Computed values

Task: estimate the r²SCAN result for monoclinic Pd2AlO6 (P2/m).
Answer: net moment 0.10 μB/atom